Computed values

crystal	space group	system	method	mean strain normal to the load axis [%]
Ti3C2Si	P6_3/mmc	-0.5% uniaxial deformation along [1-100]	DFT-r2SCAN	0.100